Relaxed structures from a DFT study of these cases:
- an O vacancy with added H near the interface of amorphous ZrO2 on amorphous SiO2
- an O vacancy near the interface of amorphous ZrO2 on amorphous SiO2

They can include metastable forms and reference structures, such as a clean host or a free molecule. Learned potentials proposed many of the starting structures, and made any amorphous part.

A periodic cell (HO149Si35Zr40, charge +2, net moment 1 μB), relaxed in r2SCAN:
225
Lattice="11 0 0 0 11 0 0 0 24.5741" pbc="T T T"
Si 7.98 2.399 0.292
O 7.081 3.807 0.291
Zr 3.297 10.746 0.281
O 0.785 8.697 0.447
O 1.29 3.248 0.559
Zr 4.401 7.586 0.932
O 6.984 1.3 0.992
O 9.325 2.822 1.109
Zr 10.733 4.651 1.091
O 8.89 5.856 1.148
O 6.319 8.038 1.234
O 1.591 0.287 1.336
O 9.068 8.76 1.342
Zr 10.776 10.327 1.26
Zr 7.265 10.097 1.473
O 3.962 0.855 1.948
O 9.056 0.198 1.988
O 3.376 9.22 1.974
Zr 2.25 2.134 2.141
O 0.674 5.957 2.28
O 4.149 3.332 2.507
O 3.537 6.679 2.544
Zr 5.668 1.947 2.718
Zr 7.87 4.964 2.654
O 0.233 9.122 2.942
O 5.861 10.772 2.951
O 0.232 1.615 3.071
O 7.42 3.007 3.062
O 9.784 4.22 3.111
Zr 9.272 1.926 3.174
Zr 1.735 7.692 3.235
O 7.636 9.165 3.278
Zr 9.411 8.25 3.426
O 1.64 3.609 3.47
O 6.004 5.248 3.615
Zr 3.708 10.466 3.59
Zr 3.942 5.001 3.734
O 8.24 6.495 3.957
O 2.619 1.102 4.106
Zr 0.326 5.093 4.295
O 8.242 0.6 4.449
O 10.981 7.175 4.502
O 2.669 8.842 4.577
O 5.398 1.68 4.653
O 2.219 6.014 4.66
Zr 6.739 10.057 4.839
Zr 1.072 2.102 5.043
O 9.892 2.461 5.329
O 6.131 8.126 5.263
O 9.263 8.967 5.344
O 4.731 10.16 5.261
O 3.679 3.778 5.37
Zr 6.673 6.195 5.448
O 0.19 0.247 5.619
O 9.862 5.323 5.685
O 4.61 6.126 5.68
O 1.058 3.983 5.977
Zr 9.175 0.537 6.229
Zr 4.179 8.273 6.168
Zr 4.302 2.068 6.277
Zr 9.861 7.276 6.385
O 7.45 4.695 6.694
Zr 2.706 5.146 6.694
O 7.331 10.657 6.737
O 2.238 1.632 6.753
Zr 9.254 3.773 6.918
O 7.937 7.17 7.032
Zr 0.944 10.102 7.056
O 2.836 9.675 7.292
O 2.997 7.028 7.414
O 0.436 8.101 7.37
O 4.704 0.465 7.53
O 8.416 1.923 7.538
O 5.817 2.653 7.535
O 5.169 8.469 7.841
O 9.977 10.387 7.822
O 3.427 3.643 8.031
O 9.588 5.479 8.134
Zr 6.604 0.809 8.232
O 1.359 5.391 8.336
O 10.798 3.088 8.401
Zr 1.773 2.381 8.642
O 5.631 5.702 8.723
Zr 7.677 6.041 8.744
O 1.236 0.266 8.813
Zr 1.75 7.34 9.043
Zr 3.656 10.543 9.013
Zr 5.338 3.732 9.187
O 7.504 4.059 9.544
Zr 4.935 7.533 9.541
O 5.719 10.363 9.535
Zr 10.832 4.86 9.63
O 8.163 0.33 9.715
O 3.343 1.515 9.688
O 7.027 7.671 9.812
O 3.218 8.703 9.759
Zr 10.298 10.605 9.767
O 0.561 8.902 10.064
O 6.107 2.025 10.181
O 3.408 6.231 10.152
Zr 8.304 2.357 10.548
O 1.42 3.549 10.541
O 9.124 6.148 10.601
Zr 7.163 9.592 10.7
O 9.176 9.207 10.83
O 10.323 1.273 10.857
O 0.964 6.206 10.901
O 4.226 3.794 11.014
O 9.763 3.749 11.116
Zr 10.448 7.684 11.198
H 8.863 5.47 11.253
Zr 2.658 5.079 11.528
O 5.31 8.488 11.51
O 3.877 10.733 11.505
Zr 4.257 1.792 11.584
Zr 0.235 2.656 12.088
Si 4.283 9.435 12.348
O 7.182 10.709 12.287
O 2.399 2.006 12.535
O 7.986 2.174 12.467
O 5.51 1.622 13.098
O 10.799 7.65 13.104
O 3.067 8.688 13.143
Si 7.021 1.059 13.151
O 3.299 5.835 13.234
O 0.671 4.288 13.307
O 7.578 8.042 13.42
O 5.259 9.791 13.673
O 0.278 1.574 13.776
Si 1.862 1.378 13.979
Si 6.134 8.534 14.083
O 2.219 10.838 14.146
O 5.291 7.223 14.351
O 9.346 4.39 14.545
Si 4.203 6.008 14.536
Si 2.558 9.336 14.56
O 7.507 0.674 14.652
Si 10.984 4.581 14.75
Si 0.088 7.605 14.676
O 4.953 4.596 14.799
Si 8.254 7.803 14.915
O 2.626 2.208 15.111
O 1.265 8.575 15.108
O 0.302 6.111 15.187
O 9.711 8.219 15.336
O 7.775 6.354 15.366
O 7.19 9.066 15.481
Si 8.302 4.835 15.702
O 3.596 9.329 15.809
O 3.417 6.382 15.91
Si 7.598 10.753 15.932
O 0.417 3.689 16.015
O 7.059 3.852 16.017
Si 5.443 3.924 16.198
O 4.795 2.471 16.492
Si 3.245 2.012 16.591
O 9.027 10.883 16.633
O 6.449 0.067 16.976
O 9.195 4.975 17.018
O 3.021 0.503 17.081
O 0.164 1.361 17.183
Si 3.347 9.953 17.296
Si 0.72 2.895 17.383
O 4.912 4.855 17.424
Si 4.107 6.266 17.383
O 2.33 2.917 17.578
O 5.249 7.402 17.592
Si 9.865 0.635 17.818
O 2.275 9.068 18.109
O 4.592 9.887 18.288
Si 8.845 5.614 18.449
O 7.493 6.446 18.356
Si 6.097 10.357 18.384
O 3.013 6.527 18.536
O 9.029 1.808 18.606
O 6.997 9.028 18.65
Si 6.386 7.518 18.745
O 0.042 3.45 18.756
O 10.035 6.62 18.799
O 10.212 10.503 18.905
Si 2.52 7.92 19.242
O 8.651 4.356 19.433
O 6.229 0.421 19.547
Si 9.629 3.069 19.469
O 1.11 7.709 19.914
Si 10.612 7.261 20.147
O 5.854 7.179 20.23
O 3.546 8.348 20.437
Si 9.841 10.176 20.449
O 9.777 8.573 20.607
Si 7.013 0.572 20.931
O 8.415 10.784 20.889
O 7.179 2.157 21.115
O 9.705 2.741 21.068
O 10.563 6.107 21.284
Si 4.681 7.556 21.289
O 10.986 10.874 21.354
O 4.001 6.227 21.908
Si 8.357 2.841 21.974
O 6.124 10.98 22.139
O 7.906 4.332 22.402
O 5.374 8.488 22.444
O 1.189 7.492 22.728
Si 0.498 0.342 22.8
O 1.073 1.868 22.782
Si 10.84 6.546 22.814
O 2.678 4.077 22.979
O 5.279 4.2 22.978
Si 3.937 5.12 23.102
O 1.782 10.286 23.143
Si 6.074 9.76 23.176
O 9.602 7.448 23.284
O 8.435 2.003 23.367
Si 6.734 4.671 23.478
Si 2.057 2.774 23.714
Si 1.659 8.671 23.693
O 0.004 5.314 23.836
O 6.76 6.224 23.807
O 7.505 9.422 23.874
O 10.465 0.067 23.983
O 3.229 8.62 24.093
O 3.168 1.754 24.313
O 3.946 5.913 24.508
Zr 8.141 7.483 24.536
O 5.276 10.246 24.528

A periodic cell (HO149Si35Zr40, charge +1), relaxed in r2SCAN:
225
Lattice="11 0 0 0 11 0 0 0 24.5741" pbc="T T T"
Zr 8.105 7.384 0.123
O 7.045 3.697 0.18
Si 8.021 2.377 0.268
Zr 3.309 10.75 0.251
O 0.826 8.661 0.531
O 1.26 3.268 0.553
Zr 4.395 7.587 0.913
O 7.047 1.242 0.956
O 9.35 2.811 1.12
Zr 10.681 4.64 1.189
O 1.599 0.285 1.31
O 8.79 5.771 1.344
O 6.313 8.035 1.28
Zr 10.8 10.313 1.295
O 9.078 8.718 1.442
Zr 7.298 10.082 1.501
O 3.984 0.869 1.887
O 3.409 9.247 1.922
O 9.095 0.175 2.033
Zr 2.271 2.155 2.099
O 0.63 5.976 2.344
O 4.189 3.342 2.452
O 3.464 6.703 2.482
Zr 5.696 1.946 2.668
O 5.863 10.798 2.922
O 0.271 1.651 3.038
O 7.428 2.983 2.976
Zr 7.875 4.972 3.003
O 0.25 9.182 3.02
Zr 9.313 1.929 3.176
Zr 1.703 7.703 3.24
O 9.837 4.185 3.26
O 1.714 3.666 3.42
O 7.631 9.22 3.36
O 5.936 5.457 3.499
Zr 3.717 10.478 3.541
Zr 3.923 5.015 3.635
Zr 9.423 8.34 3.563
O 2.634 1.114 4.008
O 8.32 6.636 4.141
Zr 0.374 5.126 4.397
O 8.268 0.639 4.472
O 2.735 8.832 4.539
O 5.473 1.699 4.639
O 10.986 7.2 4.569
O 2.254 6.052 4.656
Zr 6.717 10.19 4.866
Zr 1.149 2.103 5.025
O 4.718 10.221 5.232
O 9.978 2.416 5.297
O 3.854 3.883 5.332
O 7.561 4.397 5.409
O 6.199 8.247 5.38
Zr 6.639 6.298 5.495
O 9.286 9.065 5.5
O 0.272 0.249 5.622
O 4.612 6.252 5.7
O 1.25 3.959 5.899
O 10.131 5.365 6.07
Zr 9.247 0.463 6.231
Zr 4.201 8.364 6.177
Zr 4.47 2.206 6.299
Zr 9.866 7.341 6.543
Zr 8.969 3.719 6.582
O 2.415 1.643 6.676
Zr 2.815 5.212 6.663
O 7.362 10.675 6.773
O 7.933 6.717 7.107
Zr 1.031 10.148 7.08
O 2.936 9.77 7.21
O 0.615 8.165 7.268
O 4.826 0.585 7.506
O 8.471 1.893 7.483
O 3.144 7.064 7.527
O 5.979 2.835 7.605
O 5.153 8.686 7.9
O 10.047 10.4 7.861
O 3.503 3.71 7.992
O 1.327 5.45 8.16
Zr 6.689 0.897 8.258
O 0.073 2.939 8.269
O 9.015 4.533 8.434
Zr 1.924 2.331 8.575
O 5.708 5.75 8.66
O 1.362 0.251 8.839
Zr 1.69 7.356 8.998
Zr 3.768 10.528 8.962
Zr 7.76 6.047 9.13
Zr 5.305 3.819 9.322
Zr 10.836 4.68 9.335
Zr 4.898 7.542 9.471
O 5.764 10.483 9.585
O 3.503 1.522 9.668
O 3.172 8.723 9.71
O 8.193 0.412 9.76
O 6.982 7.787 9.847
Zr 10.33 10.623 9.806
O 0.513 8.869 10
O 7.185 4.259 10.129
O 3.381 6.223 10.139
O 6.112 2.051 10.21
O 1.44 3.552 10.484
Zr 8.227 2.459 10.65
O 0.85 6.177 10.685
Zr 7.164 9.657 10.733
O 10.347 1.274 10.91
O 9.182 9.265 10.883
O 9.788 3.779 11.044
O 8.906 6.153 10.974
O 4.142 3.804 11.091
Zr 10.35 7.622 11.108
H 9.02 5.262 11.382
Zr 2.561 5.115 11.502
O 5.237 8.497 11.483
O 3.823 10.742 11.516
Zr 4.244 1.784 11.595
Zr 0.257 2.678 12.032
Si 4.221 9.432 12.333
O 7.183 10.728 12.358
O 2.367 1.977 12.521
O 7.999 2.196 12.553
O 10.903 7.62 12.987
O 5.502 1.642 13.124
O 3.009 8.697 13.143
Si 7.008 1.08 13.207
O 0.662 4.342 13.248
O 3.222 5.854 13.227
O 7.496 8.049 13.367
O 5.197 9.794 13.663
O 0.244 1.659 13.776
Si 1.813 1.382 13.968
Si 6.07 8.535 14.054
O 2.099 10.829 14.158
O 5.238 7.222 14.346
O 9.322 4.374 14.506
Si 4.143 6.008 14.515
Si 0.071 7.597 14.572
Si 2.495 9.338 14.556
O 7.478 0.707 14.715
Si 10.959 4.586 14.693
O 4.898 4.596 14.778
Si 8.211 7.811 14.834
O 2.626 2.177 15.093
O 0.23 6.118 15.147
O 1.226 8.543 15.108
O 9.68 8.25 15.164
O 7.764 6.363 15.316
O 7.162 9.065 15.449
Si 8.285 4.845 15.659
O 3.532 9.345 15.809
O 3.384 6.382 15.908
Si 7.583 10.728 15.948
O 0.409 3.698 15.959
O 7.033 3.873 15.978
Si 5.417 3.929 16.168
O 4.781 2.472 16.48
Si 3.232 2.008 16.579
O 9.026 10.816 16.634
O 6.458 0.052 17.016
O 9.178 4.995 16.977
O 3.009 0.512 17.113
O 0.142 1.357 17.125
Si 0.694 2.896 17.324
Si 3.307 9.951 17.304
O 4.896 4.853 17.404
Si 4.1 6.27 17.366
O 2.302 2.924 17.543
O 5.26 7.389 17.563
Si 9.873 0.604 17.791
O 2.239 9.073 18.14
O 4.572 9.856 18.266
Si 8.838 5.593 18.428
O 7.507 6.457 18.352
Si 6.07 10.337 18.408
O 3.027 6.539 18.535
O 9.015 1.765 18.572
O 0.003 3.443 18.694
Si 6.373 7.499 18.74
O 6.974 9.014 18.678
O 10.05 6.549 18.837
O 10.27 10.5 18.892
Si 2.512 7.914 19.259
Si 9.601 3.042 19.42
O 8.6 4.309 19.367
O 6.168 0.384 19.592
O 1.125 7.626 19.952
O 5.818 7.137 20.209
Si 10.612 7.213 20.183
O 3.546 8.366 20.44
Si 9.862 10.158 20.427
O 9.797 8.555 20.584
O 8.422 10.753 20.82
Si 7.022 0.534 20.938
O 9.708 2.737 21.017
O 7.196 2.115 21.124
Si 4.669 7.546 21.287
O 10.504 6.101 21.354
O 10.973 10.86 21.366
O 3.947 6.237 21.895
Si 8.379 2.829 21.956
O 6.193 10.933 22.176
O 7.885 4.316 22.343
O 5.402 8.453 22.436
Si 0.464 0.316 22.827
O 1.023 1.85 22.804
O 1.108 7.486 22.783
O 5.248 4.211 22.91
Si 10.753 6.549 22.892
O 2.635 4.082 22.96
Si 3.906 5.118 23.082
Si 6.115 9.704 23.202
O 1.749 10.261 23.167
O 8.54 2.004 23.347
Si 6.715 4.629 23.438
O 9.521 7.447 23.368
Si 2.012 2.784 23.71
Si 1.641 8.649 23.735
O 6.765 6.171 23.829
O 10.905 5.323 23.927
O 7.519 9.352 23.938
O 10.435 0.004 24.002
O 3.225 8.597 24.058
O 3.14 1.775 24.294
O 3.938 5.902 24.49
O 5.272 10.205 24.515

A periodic cell (HO149Si35Zr40, charge +3), relaxed in r2SCAN:
225
Lattice="11 0 0 0 11 0 0 0 24.5741" pbc="T T T"
Si 7.993 2.371 0.28
O 7.085 3.776 0.296
Zr 3.28 10.72 0.278
O 0.774 8.663 0.402
O 1.303 3.235 0.563
Zr 4.393 7.541 0.934
O 6.992 1.269 0.981
O 9.353 2.782 1.078
Zr 10.724 4.652 1.052
O 8.888 5.822 1.109
O 6.305 8.023 1.226
Zr 10.773 10.278 1.216
O 9.056 8.737 1.331
O 1.579 0.265 1.363
Zr 7.258 10.069 1.453
O 9.08 0.177 1.975
O 3.923 0.84 1.969
O 3.349 9.17 1.98
Zr 2.232 2.134 2.143
O 0.667 5.939 2.275
O 4.155 3.312 2.538
Zr 7.859 4.958 2.63
O 3.552 6.62 2.566
Zr 5.678 1.926 2.657
O 0.256 9.082 2.915
O 5.822 10.741 2.925
O 7.433 2.99 3.016
O 0.271 1.612 3.108
Zr 9.288 1.917 3.146
O 9.776 4.195 3.064
Zr 1.748 7.656 3.238
O 7.624 9.182 3.27
Zr 9.407 8.282 3.435
O 1.655 3.597 3.505
Zr 3.692 10.429 3.575
O 6.017 5.211 3.654
Zr 3.951 4.967 3.791
O 8.216 6.534 3.889
O 2.728 1.13 4.249
Zr 0.265 5.077 4.265
O 8.249 0.599 4.413
O 10.977 7.161 4.506
O 5.535 1.667 4.613
O 2.701 8.807 4.592
O 2.199 5.982 4.669
Zr 6.732 10.098 4.818
Zr 1.046 2.12 5.066
O 6.105 8.163 5.249
O 9.893 2.446 5.337
O 9.262 9.016 5.336
O 4.704 10.229 5.287
Zr 6.694 6.233 5.439
O 3.631 3.719 5.471
O 0.208 0.218 5.584
O 9.732 5.294 5.583
O 4.63 6.117 5.684
O 0.968 4.016 5.985
Zr 4.227 1.857 6.064
Zr 9.181 0.535 6.186
Zr 4.202 8.284 6.192
Zr 9.907 7.275 6.364
Zr 2.588 5.158 6.673
O 7.316 10.694 6.723
O 2.145 1.584 6.829
O 7.421 4.805 6.809
Zr 9.207 3.831 6.972
O 7.965 7.257 7.011
Zr 1 10.199 7.085
O 2.962 7.039 7.342
O 0.458 8.205 7.345
O 8.36 1.951 7.437
O 2.867 9.644 7.394
O 4.679 0.464 7.527
O 5.602 2.705 7.46
O 9.793 5.751 7.947
O 5.218 8.304 7.889
O 10.071 10.529 7.866
Zr 6.589 0.939 8.16
O 3.19 3.77 8.165
O 1.26 5.551 8.337
O 10.874 3.125 8.385
Zr 1.739 2.361 8.719
Zr 7.849 6.127 8.72
O 1.359 0.262 8.978
Zr 1.812 7.449 8.982
Zr 5.004 3.706 9.124
O 5.865 5.524 9.105
Zr 3.711 10.581 9.081
O 8.541 4.048 9.21
O 5.765 10.515 9.531
Zr 10.708 4.88 9.578
Zr 5.033 7.472 9.631
O 8.227 0.402 9.675
O 3.534 1.645 9.704
O 7.11 7.774 9.789
O 3.311 8.685 9.796
Zr 10.348 10.668 9.806
O 6.334 2.34 9.993
O 0.499 8.857 9.978
O 3.415 6.192 10.054
O 9.294 6.36 10.337
Zr 8.371 2.387 10.449
O 1.34 3.597 10.608
Zr 7.218 9.674 10.655
O 10.379 1.455 10.789
O 0.901 6.314 10.753
O 9.246 9.374 10.976
O 4.125 3.809 11.121
Zr 10.385 7.707 11.255
O 9.766 3.93 11.459
Zr 2.588 5.162 11.488
O 5.375 8.552 11.496
O 3.879 10.766 11.502
Zr 4.153 1.847 11.702
H 9.302 4.476 12.11
Zr 0.27 2.655 12.221
O 7.158 10.79 12.237
Si 4.326 9.471 12.343
O 8.036 2.232 12.413
O 2.326 1.93 12.604
Si 7.062 1.135 13.113
O 5.548 1.712 13.064
O 3.111 8.712 13.123
O 3.287 5.917 13.169
O 10.727 7.486 13.162
O 0.738 4.288 13.395
O 7.63 8.084 13.404
O 5.295 9.822 13.665
O 0.24 1.546 13.87
Si 1.819 1.32 14.082
Si 6.177 8.56 14.062
O 2.179 10.79 14.191
O 5.33 7.237 14.287
O 9.386 4.401 14.53
Si 4.211 6.044 14.47
O 7.521 0.715 14.615
Si 2.592 9.294 14.566
O 4.916 4.605 14.717
Si 0.089 7.559 14.722
Si 0.017 4.578 14.83
Si 8.296 7.839 14.906
O 2.621 2.185 15.144
O 1.307 8.504 15.069
O 0.314 6.094 15.307
O 7.824 6.38 15.335
O 9.745 8.251 15.37
O 7.218 9.095 15.458
Si 8.309 4.849 15.671
O 3.435 6.425 15.846
O 3.629 9.32 15.808
O 7.047 3.877 15.909
Si 7.616 10.795 15.902
O 0.422 3.649 16.065
Si 5.435 3.944 16.117
O 4.817 2.485 16.441
Si 3.281 2.011 16.617
O 9.048 10.93 16.596
O 6.462 0.073 16.951
O 9.171 4.931 17.01
O 3.08 0.499 17.09
O 0.216 1.331 17.229
O 4.909 4.871 17.343
Si 4.113 6.287 17.325
Si 3.385 9.943 17.301
Si 0.756 2.869 17.437
O 2.37 2.909 17.609
O 5.261 7.411 17.55
Si 9.882 0.628 17.82
O 2.293 9.074 18.097
O 7.462 6.396 18.335
O 4.63 9.865 18.29
Si 8.826 5.586 18.439
Si 6.137 10.341 18.359
O 3.019 6.529 18.48
O 9.056 1.805 18.606
O 7.036 9.007 18.602
Si 6.391 7.509 18.714
O 0.073 3.437 18.796
O 10 6.616 18.77
O 10.183 10.468 18.888
Si 2.517 7.905 19.214
O 8.665 4.34 19.439
O 6.278 0.4 19.524
Si 9.647 3.058 19.486
O 1.097 7.681 19.854
Si 10.601 7.243 20.115
O 5.851 7.195 20.2
O 3.525 8.316 20.428
Si 9.845 10.155 20.443
O 9.782 8.553 20.605
Si 7.027 0.556 20.925
O 8.433 10.771 20.912
O 7.183 2.144 21.104
O 9.714 2.724 21.082
O 10.563 6.087 21.251
Si 4.678 7.541 21.27
O 0.01 10.854 21.325
O 4.022 6.2 21.893
Si 8.356 2.822 21.971
O 6.12 10.964 22.121
O 7.913 4.312 22.412
O 5.361 8.474 22.432
O 1.194 7.482 22.68
Si 0.511 0.325 22.775
O 1.081 1.852 22.776
Si 10.847 6.53 22.777
O 2.686 4.051 22.969
O 5.283 4.169 22.981
Si 3.944 5.095 23.087
O 1.798 10.271 23.134
Si 6.057 9.749 23.161
O 9.604 7.418 23.266
O 8.425 1.968 23.355
Si 6.735 4.644 23.482
Si 2.066 2.754 23.709
Si 1.667 8.646 23.661
O 0.029 5.303 23.804
O 6.75 6.197 23.818
O 7.487 9.403 23.867
O 10.474 0.044 23.954
O 3.229 8.592 24.094
O 3.165 1.728 24.322
O 3.939 5.886 24.496
Zr 8.139 7.463 24.51
O 5.26 10.248 24.515

A periodic cell (HO149Si35Zr40, charge +3), relaxed in r2SCAN:
225
Lattice="11 0 0 0 11 0 0 0 24.5741" pbc="T T T"
Si 8.007 2.367 0.276
O 7.088 3.76 0.288
Zr 3.291 10.709 0.268
O 0.793 8.652 0.419
O 1.305 3.225 0.564
Zr 4.416 7.548 0.92
O 7.015 1.256 0.978
O 9.358 2.783 1.089
Zr 10.737 4.636 1.064
O 8.896 5.821 1.151
O 6.332 8.016 1.246
Zr 10.788 10.272 1.227
O 9.076 8.725 1.341
O 1.6 0.249 1.365
Zr 7.28 10.052 1.462
O 3.954 0.827 1.948
O 9.095 0.169 1.985
O 3.358 9.165 1.969
Zr 2.263 2.116 2.129
O 0.705 5.918 2.269
O 4.187 3.3 2.501
O 3.573 6.63 2.546
Zr 5.701 1.912 2.651
Zr 7.893 4.949 2.678
O 0.266 9.082 2.928
O 5.839 10.717 2.915
O 7.451 2.982 3.032
O 0.286 1.608 3.104
Zr 9.307 1.904 3.148
O 9.815 4.186 3.09
Zr 1.766 7.652 3.218
O 7.66 9.167 3.291
Zr 9.436 8.25 3.437
O 1.714 3.586 3.498
O 6.025 5.228 3.637
Zr 3.698 10.427 3.565
Zr 3.964 4.955 3.741
O 8.258 6.501 3.974
O 2.723 1.118 4.192
Zr 0.355 5.057 4.274
O 8.262 0.581 4.423
O 0.009 7.136 4.49
O 5.542 1.63 4.605
O 2.703 8.803 4.579
O 2.248 5.972 4.656
Zr 6.717 10.088 4.806
Zr 1.095 2.087 5.06
O 6.109 8.159 5.25
O 9.915 2.428 5.331
O 4.694 10.223 5.284
O 3.754 3.735 5.432
O 9.321 8.958 5.359
Zr 6.675 6.206 5.454
O 9.868 5.259 5.624
O 0.221 0.221 5.652
O 4.62 6.13 5.695
O 1.094 3.959 6.003
Zr 4.311 1.906 6.119
Zr 9.181 0.508 6.197
Zr 4.193 8.29 6.169
Zr 9.88 7.215 6.353
O 7.439 4.667 6.634
Zr 2.729 5.142 6.684
O 7.315 10.65 6.711
O 2.256 1.627 6.787
Zr 9.207 3.756 6.888
O 7.951 7.156 7.035
Zr 0.897 10.094 7.125
O 3.013 7.04 7.376
O 0.412 8.074 7.379
O 2.779 9.618 7.428
O 4.689 0.441 7.549
O 8.401 1.895 7.489
O 5.744 2.629 7.493
O 5.191 8.462 7.852
O 9.947 10.397 7.862
O 9.644 5.49 8.021
O 3.378 3.764 8.145
Zr 6.608 0.81 8.193
O 1.306 5.52 8.306
O 10.781 3.12 8.46
Zr 1.784 2.412 8.63
O 5.738 5.728 8.815
Zr 7.794 6.094 8.804
O 1.182 0.327 8.865
Zr 1.849 7.471 8.991
Zr 5.326 3.759 9.113
Zr 3.685 10.579 9.072
O 7.635 4.03 9.48
O 5.753 10.374 9.539
Zr 10.84 4.908 9.558
Zr 5.037 7.577 9.57
O 8.16 0.38 9.708
O 3.33 1.551 9.698
O 7.116 7.748 9.847
O 3.284 8.722 9.831
Zr 10.284 10.705 9.787
O 0.496 8.901 9.934
O 3.453 6.278 10.068
O 6.092 2.076 10.173
O 9.352 6.326 10.32
Zr 8.218 2.365 10.567
O 1.387 3.629 10.56
O 0.962 6.353 10.727
Zr 7.202 9.655 10.754
O 10.252 1.44 10.856
O 4.221 3.845 10.987
O 9.237 9.371 10.989
Zr 10.412 7.73 11.219
O 9.726 3.887 11.283
Zr 2.682 5.159 11.434
O 5.371 8.548 11.534
O 3.91 10.784 11.495
Zr 4.264 1.862 11.587
H 9.302 4.547 11.85
Zr 0.304 2.661 12.148
Si 4.312 9.485 12.349
O 7.138 10.873 12.262
O 2.397 2.023 12.537
O 7.91 2.324 12.506
O 5.457 1.717 13.145
O 10.716 7.527 13.123
O 3.094 8.71 13.112
Si 6.977 1.177 13.196
O 3.29 5.871 13.167
O 0.623 4.295 13.333
O 7.587 8.114 13.412
O 5.268 9.84 13.686
O 0.311 1.536 13.776
Si 1.901 1.372 13.995
Si 6.132 8.569 14.085
O 2.288 10.846 14.134
O 5.289 7.246 14.305
O 9.324 4.438 14.527
Si 4.189 6.035 14.483
Si 2.579 9.329 14.543
O 7.481 0.734 14.669
O 4.919 4.614 14.749
Si 0.071 7.588 14.686
Si 10.956 4.597 14.79
Si 8.258 7.852 14.911
O 1.253 8.587 15.023
O 2.628 2.238 15.111
O 0.313 6.114 15.244
O 7.764 6.402 15.345
O 9.717 8.247 15.349
O 7.183 9.102 15.481
Si 8.271 4.879 15.685
O 3.585 9.31 15.812
O 3.398 6.418 15.85
Si 7.583 10.792 15.94
O 0.379 3.66 16.017
O 7.028 3.894 15.972
Si 5.413 3.954 16.156
O 4.795 2.493 16.472
Si 3.251 2.029 16.593
O 9.023 10.906 16.616
O 6.439 0.09 16.992
O 3.033 0.511 17.049
O 9.171 4.986 16.999
O 0.174 1.345 17.203
Si 4.076 6.299 17.332
Si 3.339 9.96 17.293
Si 0.713 2.885 17.393
O 4.869 4.883 17.373
O 2.325 2.923 17.576
O 5.229 7.421 17.552
Si 9.86 0.631 17.821
O 2.252 9.099 18.109
O 7.454 6.429 18.325
O 4.58 9.891 18.287
Si 8.814 5.613 18.436
Si 6.087 10.356 18.39
O 2.981 6.555 18.483
O 9.025 1.807 18.601
O 6.986 9.022 18.632
Si 6.361 7.516 18.715
O 0.033 3.458 18.753
O 9.993 6.631 18.786
O 10.182 10.484 18.898
Si 2.493 7.931 19.225
O 8.633 4.353 19.417
Si 9.618 3.073 19.461
O 6.216 0.403 19.568
O 1.081 7.709 19.888
Si 10.587 7.257 20.133
O 5.825 7.173 20.197
O 3.517 8.331 20.432
Si 9.828 10.165 20.448
O 9.757 8.563 20.617
Si 7.008 0.566 20.944
O 8.413 10.784 20.903
O 7.172 2.153 21.119
O 9.703 2.744 21.058
O 10.551 6.091 21.26
Si 4.665 7.542 21.269
O 10.991 10.856 21.338
O 4.004 6.207 21.899
Si 8.359 2.833 21.966
O 6.128 10.975 22.162
O 7.911 4.321 22.412
O 5.373 8.471 22.424
O 1.195 7.462 22.698
Si 0.506 0.318 22.783
O 1.08 1.845 22.779
Si 10.844 6.518 22.789
O 2.683 4.049 22.973
O 5.279 4.175 22.978
Si 3.939 5.098 23.089
O 1.791 10.26 23.134
Si 6.071 9.735 23.171
O 9.609 7.412 23.285
O 8.455 1.979 23.35
Si 6.732 4.639 23.486
Si 2.064 2.749 23.708
Si 1.67 8.634 23.666
O 0.014 5.284 23.811
O 6.748 6.189 23.84
O 7.502 9.386 23.874
O 10.478 0.04 23.971
O 3.237 8.588 24.081
O 3.164 1.723 24.323
O 3.939 5.887 24.499
Zr 8.145 7.447 24.53
O 5.271 10.209 24.532
